{"formula": "AlIn₄N₂P₃", "sg": "R3m", "xc": "HSE06", "ΔE_f [eV/atom]": -0.2}